Simulation summary

A neutral missing silicon atom (site 2 of 8) in TiPt4Pd3Si8 (Pm) (32-atom cell) was studied in LDA, where its average DOS within approximately ±0.4 eV of the Fermi level equals 0.400 states/eV per atom.
Tungsten substituting for arsenic in TaAs (I4_1md) (10% W) was studied in optB88-vdW, where its calculated energy gap between occupied and unoccupied states equals 0.000 eV.
Within r2SCAN, germanium substituting for indium in ordered LiIn0.5Ga0.5S2 (I-4) (1 in 4) is found to have an a of 5.635 Å, a cell length c of 10.73 Å, a doped-site bond distance d_avg, averaged over the 4 nearest neighbours of 2.416 Å and an atomic volume change ΔΩ/Ω0 of -0.395 %.
Within r2SCAN, cadmium substituting for indium (site 3 of 5) in In5GaP2Sb4 (P1) (1 in 10) is found to have a substitution energy of 0.67 eV.